r2SCAN on r2SCAN+rVV10 geometries run on hydroxylated monoclinic HfO₂(1̄11) surface (2.3 terminal OH/nm², 2.3 bridging OH/nm²), O atom (bonded to C; one of 3 alike) of intact adsorbed dicobalt hexacarbonyl tert-butylacetylene, coverage 0.76 per nm² finished: Bader charge of O (ground state) = -1.15 e, range of the initial-state O 1s shifts over the like atoms (highest less lowest) = 0.11 eV
r2SCAN on r2SCAN+rVV10 geometries run on hydroxylated monoclinic ZrO₂ (1̄11) facet with 4.5 μ-OH groups per nm², O atom (bonded to H and O; donating an H bond to O) of intact adsorbed H2O2, coverage 0.75 per nm² (remark: at best metastable, as a reacted form is lower; a bond of the surface opens; less sure, as electrons probably drifted into a level that the hole pulls down) finished: Bader charge of O (with the core hole, counting its charge) = -0.40 e, adsorbate's gain of Bader electrons with the core hole (which overstates the charge transfer) = 0.34